Simulation summary

- In6AlPAs6 (Imm2, orthorhombic), sulfur replacing arsenic (site 3 of 3), 1 of 12 replaced: r2SCAN+D4 substitution energy E_sub 0.04 eV
- pyrite-type MgSe2, iodine replacing selenium, 1 of 16 replaced: PBEsol substitution energy E_sub 0.71 eV